First-principles data

At the r2SCAN + SOC level, YIn3S6 in P21/m shows a undoped Seebeck coefficient with scattering by density of states (900 K) of -835 μV/K. According to HSE06 + SOC, Ca2LaAgSe4 in P2/m, No. 10 has a undoped Seebeck coefficient with scattering by density of states (900 K) of -936 μV/K. According to r2SCAN + SOC, Bi3InSn2Se8 in C2/m, No. 12 (remark: The undoped crystal's own electrons and holes change the coefficient by 10 μV/K or more up to 10²⁰ per cm³ at 300 K, up to 10²⁰ at 600 K and up to 10²¹ at 900 K, and the second set's often at heavier doping and lower temperature too. Those values, of which some even have their sign reversed, hang on the gap, and on giving electrons and holes the same relaxation time. r2SCAN usually makes a gap too narrow. HSE06 gives these bands a gap of 0.08 eV) has a undoped Seebeck coefficient with scattering by density of states (300 K) of -134 μV/K, a undoped Seebeck coefficient with scattering by density of states (600 K) of -105 μV/K and a undoped Seebeck coefficient with scattering by density of states (900 K) of -84 μV/K.